Simulation summary

Si(111) with a single hydrogen atom chemisorbed on each first-layer silicon atom, etch step (*Si)3Si(OCH3) + H2O(g) → (*Si)2Si(OCH3)(OH) + *SiH (H2O breaking the Si-Si back bond), 1.15 nm² cell by HSE06-D3(BJ)//r²SCAN+rVV10 (remark: not checked against measurements) → adsorption energy before reaction (negative if bound) -0.27 eV, reaction energy (from the separated reactants to the product) 0.09 eV